Calculated properties

Formula	Space group	Functional	Incompressibility [GPa]
NP-LaPdSn	-	r²SCAN	81
La5Y3	Cmmm	r²SCAN	30
CoSnO3	R3c	r2SCAN+U	192
ZrCrP	Pnma	r²SCAN	148
Pd2ZnAl	P4/mmm	r²SCAN	163
Sc3Fe2Si3	Cmcm	r²SCAN	110
MgAg8	I4/mmm	r²SCAN	97
Na2Mn2(C2O4)3·2H2O	P21/c	r2SCAN+U+rVV10	32